DFT results

1. low-density amorphous InGaZnO4 (mass density 5.53 g/cm³) containing an H_i defect, site-averaged: DD-PBE0 (remark: a learned potential made the glass; not checked against measurements; some of its traps are shallow in r2SCAN, and may ionise in a larger cell) transition level below conduction band (+1/-1) -0.03 eV, transition level below conduction band (+1/-1, after any downhill hop at each charge) -0.05 eV